1. wurtzite GaN in P63mc, N on Ga's site, net spin 1 μB at charge -1 and 2 μB at charge -2: DFT-HSE06 (remark: the spin is unsure; such values missed their lab check) E_rel (q = -1, from the q = -2 geometry) 0.80 eV, Huang-Rhys parameter for charge state -1, from the relaxed geometry of charge state -2 16, accepting-mode phonon energy ħΩ for charge state -1, along the -1/-2 configuration coordinate 46 meV, E_rel (q = -2, from the q = -1 geometry) 0.95 eV, Huang-Rhys parameter for charge state -2, from the relaxed geometry of charge state -1 17, accepting-mode phonon energy ħΩ for charge state -2, along the -1/-2 configuration coordinate 52 meV
2. gaseous Se(CF3)2, name: bis(trifluoromethyl)selenium: ωB97M-V//ωB97X-D3(BJ) energy of the relaxed cation relative to the cation at the neutral geometry -0.36 eV
3. gas-phase reaction ZnBr2 + HF → ZnFBr + HBr: r2SCAN-D4//PBE0-D3(BJ) (remark: not checked against measurements) enthalpy of reaction at 298 K 70.3 kJ mol⁻¹
4. Si3Ge in the P-4m2 structure with 2.08% substitution of Si by B (7.5×10²⁰ cm⁻³), ordered alloy, periodic array of neutral dopants, site beside 4 Si, at the undoped r2SCAN lattice, site symmetry -42m, no spin-orbit coupling: DFT-r2SCAN (remark: not checked against measurements; another form is close in energy, and other methods may prefer it) E_VBM − EF 0.283 eV, energy difference between the conduction band edge and the Fermi level (Ec − EF) 0.788 eV
5. P-doped amorphous SiO2 (PSG) with eight Si atoms for every P atom (simulation cell Si32P4O74), reaction P-O + NH3 → P-NH2 + H-O of one molecule with one P-O bond, one typical site, d(P–O) = 1.56 Å, ∠P–O–Si = 143°, attacked P coordination 4 O, leaving O coordination 1 P + 1 Si: r2SCAN on r2SCAN+rVV10 geometries (remark: barely checked against measurements; the glass is a bond-switching model; other bonds change too; probably about 0.2 eV too low, to judge by coupled cluster on molecules; the highest of 2 saddles; the H passes by way of another atom; includes the molecule's move from another atom, where it may react more easily; a higher saddle may lie on the way) reaction barrier measured from the molecule's most stable state beside the bond 2.09 eV
6. amorphous WO3 with an OH density of 4.1 nm⁻², as a model of native W oxide, pyridine adsorbed, 1.46 nm² periodic slab model: HSE06-D3(BJ)//r2SCAN+rVV10 (remark: not checked against measurements; one patch of a glass that a learned potential made) ΔE_ads for the molecularly adsorbed state (negative = stable) -1.22 eV
7. interstitial F at the coincidence interface of Al-terminated θ-CuAl2(001) with two sheets of graphene, one solute atom per 1.08 nm², matched at 3:20 surface cells, rotated by 15°, graphene strained by 3.5% and -0.4%: rev-vdW-DF2 (remark: not checked against measurements; an idealized interface, with no sites tried inside the graphene) most negative segregation energy from an interstitial site in bulk CuAl2 (negative if segregation is favoured) -1.07 eV
8. the gas-phase reaction MoOF4 + cyclo[OSiH2OSiH2OSiH2] → MoO(OSiH2OSiH2OSiH2F)F3, second reactant: a molecular model of a siloxane ring of three Si; surface modeled: silica: PBE0-D3(BJ)//ωB97X-D3(BJ) (remark: not checked against measurements; the new group bends back onto the metal, which a surface may not allow) ΔH_rxn at 298 K -79.6 kJ mol⁻¹
9. diamond cubic Si in Fd-3m, Sn on Si's site next to interstitial F, charge 0, spin 1/2, about Cs symmetry, nucleus: Si with 3 Si at 2.33 to 2.34 Å and 1 Sn at 2.51 Å, 2.51 Å from the atom with the most spin, mean of 2 alike: PBEsol on HSE06 geometries (remark: this charge is never the stable one; probably depends on the cell's size) spin density integrated over the atom's Voronoi cell 0.033 electrons
10. m-hafnium oxide, point defect C_i, charge state +3, total spin 1/2, approximate point group C1: DFT-HSE06 (remark: this charge is never the stable one) total carbon spin population 0.60 electrons, total hafnium spin population 0.04 electrons, total oxygen spin population 0.36 electrons
11. amorphous form of InGaZnO4, O atom (bonded to 1 In and 3 Zn; 3.63 Å from the defect) at interstitial H (charge +1; as a hydroxyl; nearest metals Ga at 2.4 Å, In at 2.5 Å, In at 2.7 Å, In at 2.9 Å and In at 3.0 Å): LAK on r2SCAN geometries (remark: such values missed their lab check; a learned potential made the glass; the sign means little, as η is near 1) ¹⁷O quadrupole coupling constant (C_Q) -2.28 MHz
12. GaAs (F-43m) with C on 3.12% of the As sites (6.9×10²⁰ cm⁻³), periodic array of neutral dopants, at the undoped r2SCAN lattice, no spin-orbit coupling: TASK on r2SCAN geometries (remark: not checked against measurements) free-hole-to-acceptor ratio p/NA 1
13. amorphous Ga2O3 network, reaction Ga-O + H2O → Ga-OH + H-O of one molecule with one Ga-O bond, transition-state structure, one representative bond of initial length 1.84 Å between the attacked Ga (bound to 4 O) and the departing O (bound to 3 Ga, at 114° and 114° to the bond): r2SCAN+rVV10 (remark: a learned potential made the glass; other bonds change too; the attacked bond doesn't fully break) imaginary vibrational frequency with the remaining glass atoms frozen 811 cm^-1, distance of the departing oxygen atom from the attacked gallium atom 1.88 Å, Ga–O distance (attacked atom to the molecule's O) 2.01 Å, distance between the O of the molecule and the transferred H 1.14 Å, O(leaving)–H(transferred) distance 1.35 Å
14. CuAu-ordered AlGaAs2, point defect Mo_Ga, alloy with ordered site occupancies, growth conditions best suited to forming the defect, μ_Mo − μ_Mo(elemental) = -0.36 eV, μ_Ga − μ_Ga(elemental) = -0.65 eV: r2SCAN with HSE06 band edges (remark: not checked against measurements) formation energy E_f of the defect with charge +2 for a Fermi level at the top of the valence band 1.91 eV, formation energy E_f of the defect with charge +1 for a Fermi level at the top of the valence band 1.50 eV, formation energy E_f of the defect with charge 0 for a Fermi level at the top of the valence band 2.57 eV, formation energy E_f of the defect with charge -1 for a Fermi level at the top of the valence band 4.20 eV, formation energy E_f of the defect with charge -2 for a Fermi level at the top of the valence band 6.47 eV, formation energy E_f of the defect with charge -3 for a Fermi level at the top of the valence band 8.89 eV
15. SiN:H (amorphous, H content 20 at.%, model Si44N62H26), one H2O molecule, at the transition state in the bottleneck of one cell, centered 0.76 Å from the nearest atom of the unperturbed glass, shortest contact H···H 1.76 Å: r2SCAN+rVV10 (remark: the glass is a bond-switching model; for the intact gas, which may also react with the glass; the gas reacts beyond the saddle) rigid-host harmonic frequency ω of guest mode 7 (in descending order of frequency) 380 cm^-1, rigid-host harmonic frequency ω of guest mode 8 (in descending order of frequency) 290 cm^-1
16. rutile tin dioxide in No. 136, point defect C_O, charge +2, C1 symmetry, atom: the defect's C, with 2 O and 1 Sn as neighbours: DFT-r2SCAN Einstein frequency along the stiffest axis (all other atoms fixed) 1168 cm^-1, single-atom vibrational frequency along the axis of intermediate stiffness with all other atoms frozen 1054 cm^-1, Einstein wavenumber along the softest principal axis (all other atoms fixed) 541 cm^-1
17. (332)[1-10] symmetric tilt grain boundary in MoSi2 with the C11b structure: DFT-r2SCAN (remark: not checked against measurements) separation work 3.01 J m⁻²
18. clean (110) facet of Mo, tetrakis(dimethylamido)hafnium adsorbed on a full inhibitor layer of ethanol (bound by EtOH → C2H5O* + ½ H2; 5.9 per nm²), 1.54 nm² periodic slab model: optB88-vdW//r2SCAN+rVV10 (remark: not checked against measurements) ΔE_ads for the molecularly adsorbed state (negative = stable) -0.87 eV
19. Ruddlesden-Popper-type Sr2TiO4 with calcium substituting for 2 of the strontium atoms in 4 formula units, most stable of the configurations tested, unstressed, monoclinic Cm: HSE06 on r2SCAN+rVV10 geometries (remark: not checked against measurements; its symmetry isn't settled) calculated VBM–CBM gap 3.53 eV
20. TaI3 on N-terminated ε-TaN(10-11): rev-vdW-DF2 (remark: this method missed its lab check; some starts fell apart, so it may be short-lived) adsorption energy, with more negative values meaning stronger binding -6.78 eV, ΔEf (vs. Ta(s), HI(g), H2(g)) -6.36 eV
21. sapphire (alumina), point defect K_i: DFT-HSE06 (remark: a lower state may be missing; the carriers may be the host's own; a further charge may be stable; this method missed its lab check) highest stable charge state 1 e, lowest value of q among the stable charge states 0.00 e
22. amorphous Si3N4 with 4.3 NH2 and 4.3 NH per nm², reaction [C2H3O2]* + MoF6 → F* + [C2H3O2]MoF5 at a full inhibitor layer of acetic acid (bound by AcOH + NH2* → C2H3O2* + NH3; 4.3 per nm²), less one molecule per cell,, 1.16 nm² cell: HSE06-D3(BJ)//r2SCAN+rVV10 (remark: not checked against measurements; a higher saddle may lie on the way; an unconfirmed saddle; its edge-sharing tetrahedra may be unusually reactive; its electronic state is in doubt; one patch of a glass that a learned potential made; the slab has a lower form) transition-state level, with the zero of energy at the separated reactants 0.84 eV, transition-state energy relative to the adsorbed state 1.54 eV
23. (Y_Hf, V_O) defect pair at the 180° domain wall parallel to (100) in the polar orthorhombic Pca2₁ phase of Hf0.5Zr0.5O2, with the tetragonal pattern reversed and the polar layers in register, cations ordered in planes that alternate along c, charge +1, defect at (0, 0, 0) and (-0.25, -0.25, -0.25) of the non-polar parent's cell, 3-fold O site, one defect per 51 Å² of wall, wall moving with oxygen crossing the cation plane: HSE06 on r2SCAN+rVV10 geometries (remark: not checked against measurements) pristine-wall migration barrier for the same area of wall 0.106 eV
24. wurtzite GaN with Lu on 16.7% of the cation sites, (0001) film at -1% biaxial strain, one quasi-random Ga40Lu8N48 cell: r2SCAN+rVV10 ECN of Ga 4.0, mean bond length around Ga 1.948 Å, ECN of Lu 4.0, mean bond length around Lu 2.146 Å, ECN of N 3.8, mean bond length around N 1.967 Å
25. the aqueous cleavage of the Si-N bond of Si(SiH3)(NH2)2-NHSiH3 (a cluster model of silicon-rich nitride) by HF with H3O⁺, 3 further explicit waters, etchant at 1 mol/L, its parts already together, associative path: r2SCAN-D4/SMD//B3LYP-D4 (remark: this method missed its lab check; probably overstates the barrier, as another protonated group would leave first; ωB97M-V's Si-N barriers are far below those from measured etch rates) activation free energy at 25 °C (largest rise from the reactants or any earlier minimum) 32.2 kJ mol⁻¹, log10 of the Eyring rate constant per bond (s⁻¹) at 25 °C and 1 M preassociated etchant 7.1
26. gas-phase EI fragmentation MoSF + e⁻ → [MoS]⁺ + F + 2e⁻: PBE0-D3(BJ)//ωB97X-D3(BJ) (remark: not checked against measurements) minimum energy thermochemically required for the reaction at 0 K 12.92 eV
27. Pca2₁ HfO2 with 3.12% Ca on cation sites, compensated by vacancies on 1.56% of O sites, (111) film, -3% biaxial strain, Hf31CaO63 SQS cell, single domain, axis 1 = long axis, axis 3 ∥ P (fluorite reference): DFT-r2SCAN (remark: not checked against measurements) elastic stiffness coefficient c44 (Voigt notation) 94 GPa, elastic stiffness coefficient c55 (Voigt notation) 92 GPa, elastic stiffness coefficient c66 (Voigt notation) 132 GPa
28. V_O defect in the interface region of a-HfO2 on a-In2O3, 5.4 Å into the amorphous HfO2 from interface 1, total charge +1, reaction: H in the O vacancy → the vacancy + H on a nearby anion: HISS (remark: one path at one site in one model; an end point may not be fully relaxed; the products have a lower arrangement; not checked against measurements) reverse activation energy 0.50 eV, EFS − EIS 2.03 eV
29. vacancy-compensated Dy-doped HfO2 (monoclinic, P21/c) with 6.25% Dy on cation sites and 1.56% vacancies on O sites, zero pressure, one Hf30Dy2O63 SQS: DFT-PBEsol (remark: not checked against measurements) energy relative to the polar orthorhombic Pca2_1 phase -50.0 meV per formula unit
30. gaseous pyridazine: r2SCAN-D4//ωB97X-D3(BJ) (remark: this method's mean absolute error is over its lab check's limit) VIE 8.87 eV
31. hydroxylated α-cristobalite SiO2(101) with 4.9 single silanols per nm², reaction O-SiMe3* + AlMe3 → O-AlMe2* + SiMe4 (inhibitor's displacement; following O-H* + SiMe3(NMe2) → O-SiMe3* + HNMe2; the grafted Si is bonded to one O of the surface), 1.63 nm² simulation cell: RPBE//r2SCAN+rVV10 (remark: not checked against measurements) forward reaction barrier from the adsorbed state 2.58 eV, ΔE‡ measured from the infinitely separated reactants 2.48 eV, barrier for the back reaction of the adsorbed products 2.93 eV
32. gaseous MnCl(CO)2⁺, sextet, cation of: dicarbonylchloromanganese: ωB97X-D3(BJ) charge on the Mn atom from Hirshfeld population analysis (HPA) 0.60 e, charge on the Cl atom from Hirshfeld population analysis (HPA) -0.17 e, stockholder (Hirshfeld) charge on each carbon monoxide ligand 0.28 e, unpaired spin population on manganese from Hirshfeld analysis 4.63, unpaired spin population on chlorine from Hirshfeld analysis 0.21, Hirshfeld spin population on each CO ligand 0.08